First-principles data

| Compound | Symmetry | Case | Theory | Result |
|---|---|---|---|---|
| PdSe2 | Pa-3 | started as pyrite | rVV10 | electronic DOS in a window of about ±0.4 eV centered on the Fermi energy 0.589 states/eV per atom; arithmetic mean of the Voigt and Reuss shear moduli 17.02 GPa; VRH-averaged elastic modulus E 47.77 GPa; elastic stiffness coefficient c11 97.37 GPa; elastic stiffness coefficient c12 75.25 GPa; elastic stiffness coefficient c44 22.71 GPa |
| In4Ga2As3Sb3 | C2, #5 | +2.4% strain along [001], no Poisson relaxation | r2SCAN meta-GGA | energy difference ΔE with respect to the unstrained lattice 3.705 meV atom⁻¹; uniaxial stress σ (positive in tension) 1.742 GPa |